AlInSe2 (P1)
functional: r2SCAN+D3(BJ)
remark: doubtful: the cell and its end members may not have kept one structure
enthalpy of mixing ΔH_mix from the C2/m end members InSe and AlSe: -14.07 meV atom⁻¹